compound, symmetry, method, CIELAB lightness, a* (CIELAB colour), b* (CIELAB color), metric chroma C*ab
Sr2Au7Sn, "P-4m2, No. 115", r2SCAN, 81, -2, 14, 15
ScMgZrAl, F-43m, r2SCAN, 79, 2, 1, 2
Zr8Rh3Cu, "P4/mmm, No. 123", r2SCAN, 81, -1, 3, 3
La3Mg4Pd4, "Immm, No. 71", r2SCAN, 78, 2, 6, 6
Sr2Cu6Sb5, "I4/mmm, No. 139", r2SCAN, 76, 1, 0.00, 1
BiSb2, "C2/m, No. 12", r²SCAN+rVV10, 79, 1, -3, 3
FrEuF3, "Pm-3m, No. 221", r2SCAN, 37, -5, 22, 22
Ca3PdAg2, "Cmmm, No. 65", r2SCAN, 88, -2, 16, 16
YPd7, "Fm-3m, No. 225", r2SCAN, 78, 1, 3, 3
Sr2RhP, R3m, r²SCAN+rVV10, 72, 2, 2, 2
SrMg6Si2, "P4/mmm, No. 123", r2SCAN, 86, -3, 1, 3
HfNbSi2P2, "P4mm, No. 99", r2SCAN, 73, 0.00, -5, 5